| Crystal | Space group | Functional | Result |
|---|---|---|---|
| orthorhombic PbMnZrO₅ | Pbam | r2SCAN+U+rVV10 | mass per unit volume 6.85 g/cm^3; decomposition energy (negative if stable) 101 meV/atom |
| triclinic CuCoIn₂Se₅ | P1 | r2SCAN+rVV10 | mass per unit volume 5.83 g/cm^3; decomposition energy (negative if stable) 57 meV/atom; atomization energy per atom 3.57 eV/atom; DOS at the Fermi level 0.12 per eV per atom |